According to DFT-r2SCAN, CaLa3C6 [R3c] has a density ρ of 5.15 g/cm^3, an E$_{coh}$ of 6.20 eV atom⁻¹ and an electronic density of states at the Fermi level N(E$_F$) of 0.54 per eV per atom.

According to DFT-r2SCAN, LiTlSr$_2$O$_4$ (lithium thallium strontium oxide) [P2/m, no. 10] has a density ρ of 6.33 g/cm^3.

At the DFT-PBE level, double perovskite Pb$_2$MgTeO$_6$ [R$\bar{3}$, no. 148] shows a density ρ of 8.29 g/cm^3, an energy above the convex hull of competing phases of 19 meV/atom and an E$_{coh}$ of 4.27 eV atom⁻¹.

According to DFT-r2SCAN, BaZnPF [P4/nmm, no. 129] has a density ρ of 5.15 g/cm^3 and an E$_{coh}$ of 4.05 eV atom⁻¹.

At the r2SCAN+rVV10 level, CuZn(OH)$_4$ [P1, no. 1] shows a density ρ of 3.95 g/cm^3, an energy above the convex hull of competing phases of 40 meV/atom and an E$_{coh}$ of 3.75 eV atom⁻¹.

At the DFT-r2SCAN level, Ca(BH4)2 [P-42m] shows a density ρ of 1.11 g/cm^3 and an energy above the convex hull of competing phases of 34 meV/atom. As measured, Ca(BH4)2 (phase not stated) has a density of 1.069 g/cm³.

According to rev-vdW-DF2, Lu$_3$TlAs$_2$S$_2$ [R$\bar{3}$m, no. 166] has a density ρ of 8.21 g/cm^3 and an energy above the convex hull of competing phases of 8 meV/atom.

According to DFT-r2SCAN, CuFe$_2$O$_4$ (copper iron oxide) [R3m, no. 160] has a density ρ of 5.43 g/cm^3, an energy above the convex hull of competing phases of 77 meV/atom, an E$_{coh}$ of 4.86 eV atom⁻¹ and an electronic density of states at the Fermi level N(E$_F$) of 0.08 per eV per atom. In experiments on CuFe2O4 (spinel), the density is 5.35 g/cm³ (X-ray density).

At the DFT-r2SCAN level, K$_2$GeTeO$_6$ [R3, no. 146] shows a density ρ of 4.37 g/cm^3, an energy above the convex hull of competing phases of -11 meV/atom and an E$_{coh}$ of 4.14 eV atom⁻¹.

At the DFT-r2SCAN level, Sc2Nb2CuP4 [P-6m2] shows a density ρ of 5.20 g/cm^3, an energy above the convex hull of competing phases of 138 meV/atom, an E$_{coh}$ of 5.37 eV atom⁻¹ and an electronic density of states at the Fermi level N(E$_F$) of 0.34 per eV per atom.

At the DFT-r2SCAN level, Mn$_3$Fe$_2$B$_2$ (manganese iron boride) [Amm2, no. 38] shows a density ρ of 6.79 g/cm^3, an energy above the convex hull of competing phases of 114 meV/atom, an E$_{coh}$ of 4.64 eV atom⁻¹ and an electronic density of states at the Fermi level N(E$_F$) of 0.37 per eV per atom.

According to DFT-PBE, RhPS$_4$ [C2/m, no. 12] has a density ρ of 3.05 g/cm^3, an energy above the convex hull of competing phases of 18 meV/atom and an E$_{coh}$ of 3.93 eV atom⁻¹.

At the r2SCAN+rVV10 level, ordered CaBr$_{0.5}$Cl$_{1.5}$ [P2$_1$/m, no. 11] shows a density ρ of 3.16 g/cm^3 and an E$_{coh}$ of 4.29 eV atom⁻¹.

At the r2SCAN+rVV10 level, Gd2OBr2 [P-3m1] shows a density ρ of 7.17 g/cm^3, an energy above the convex hull of competing phases of 173 meV/atom, an E$_{coh}$ of 5.23 eV atom⁻¹ and an electronic density of states at the Fermi level N(E$_F$) of 0.08 per eV per atom.

According to DFT-PBE, Lu$_2$CuBeO$_5$ (lutetium copper beryllium oxide) [P4/nmm, no. 129] has a density ρ of 7.84 g/cm^3, an energy above the convex hull of competing phases of 232 meV/atom and an E$_{coh}$ of 5.93 eV atom⁻¹.

At the DFT-PBEsol level, full-Heusler Ni$_2$TiSn shows a density ρ of 8.56 g/cm^3 and an electronic density of states at the Fermi level N(E$_F$) of 0.62 per eV per atom. As measured, it has a density of 8.35 g/cm³ (AlCu2Mn type, powder, X-ray density).

At the DFT-r2SCAN level, HgAuF$_4$ (mercury gold fluoride) [P$\bar{1}$, no. 2] shows a density ρ of 8.13 g/cm^3, an energy above the convex hull of competing phases of 60 meV/atom and an E$_{coh}$ of 2.53 eV atom⁻¹.

According to r2SCAN+rVV10, TaOF3 [I4/m] has a density ρ of 6.40 g/cm^3, an energy above the convex hull of competing phases of 121 meV/atom and an E$_{coh}$ of 6.09 eV atom⁻¹.

At the DFT-r2SCAN level, CaCu$_6$O$_8$ (calcium copper oxide) [Pm$\bar{3}$, no. 200] shows a density ρ of 5.78 g/cm^3, an E$_{coh}$ of 4.20 eV atom⁻¹ and an electronic density of states at the Fermi level N(E$_F$) of 0.282 per eV per atom.

At the DFT-r2SCAN level, Cu4V2O9 [P-1] shows a density ρ of 4.18 g/cm^3, an energy above the convex hull of competing phases of 93 meV/atom and an E$_{coh}$ of 4.86 eV atom⁻¹.

According to DFT-r2SCAN, NiCrSe$_2$ (nickel chromium selenide) [P$\bar{3}$m1, no. 164] has a density ρ of 6.56 g/cm^3, an energy above the convex hull of competing phases of 78 meV/atom, an E$_{coh}$ of 3.83 eV atom⁻¹ and an electronic density of states at the Fermi level N(E$_F$) of 0.33 per eV per atom.

At the DFT-r2SCAN level, Sr2SiO4 [Fd-3m] shows a density ρ of 4.54 g/cm^3 and an E$_{coh}$ of 5.72 eV atom⁻¹. Experiment gives Sr2SiO4 (phase not stated) a density of 4.506 g/cm³.

At the DFT-PBE level, Ni3AlSi [Pnma] shows a density ρ of 6.22 g/cm^3, an energy above the convex hull of competing phases of 77 meV/atom, an E$_{coh}$ of 4.97 eV atom⁻¹ and an electronic density of states at the Fermi level N(E$_F$) of 0.51 per eV per atom.

According to DFT-r2SCAN, LiMgH$_2$(BH$_4$) [P$\bar{4}$2m, no. 111] has a density ρ of 0.95 g/cm^3, an energy above the convex hull of competing phases of 131 meV/atom and an E$_{coh}$ of 2.82 eV atom⁻¹.

According to DFT-r2SCAN, Sc$_2$FeAlSi (scandium iron aluminum silicide) [C2/m, no. 12] has a density ρ of 3.78 g/cm^3, an energy above the convex hull of competing phases of 113 meV/atom, an E$_{coh}$ of 4.68 eV atom⁻¹ and an electronic density of states at the Fermi level N(E$_F$) of 0.46 per eV per atom.

At the DFT-PBE level, Y2OsIr3B4 [C2] shows a density ρ of 11.12 g/cm^3, an E$_{coh}$ of 7.07 eV atom⁻¹ and an electronic density of states at the Fermi level N(E$_F$) of 0.44 per eV per atom.

At the DFT-r2SCAN level, TaBe$_2$B$_2$ (tantalum beryllium boride) [I4/mmm, no. 139] shows a density ρ of 8.53 g/cm^3, an E$_{coh}$ of 6.01 eV atom⁻¹ and an electronic density of states at the Fermi level N(E$_F$) of 0.27 per eV per atom.

At the DFT-PBE level, LuTaRu2 [Fm-3m] shows a density ρ of 13.64 g/cm^3, an energy above the convex hull of competing phases of -117 meV/atom, an E$_{coh}$ of 6.91 eV atom⁻¹ and an electronic density of states at the Fermi level N(E$_F$) of 0.13 per eV per atom.

According to r2SCAN+U, RaLa$_2$CoO$_5$ (radium lanthanum cobalt oxide) [Immm, no. 71] has a density ρ of 7.45 g/cm^3 and an energy above the convex hull of competing phases of -27 meV/atom.

According to r2SCAN+U, Fe$_3$SbO$_6$ [P1, no. 1] has a density ρ of 5.77 g/cm^3 and an energy above the convex hull of competing phases of 31 meV/atom.

At the r2SCAN+rVV10 level, LaI$_2$ (lanthanum iodide) [P6$_3$/mmc, no. 194] shows a density ρ of 5.37 g/cm^3, an energy above the convex hull of competing phases of -22 meV/atom and an E$_{coh}$ of 4.03 eV atom⁻¹.

At the DFT-r2SCAN level, InReO$_4$ (indium rhenium oxide) [I4$_1$/a, no. 88] shows a density ρ of 5.77 g/cm^3, an energy above the convex hull of competing phases of 192 meV/atom and an E$_{coh}$ of 5.13 eV atom⁻¹.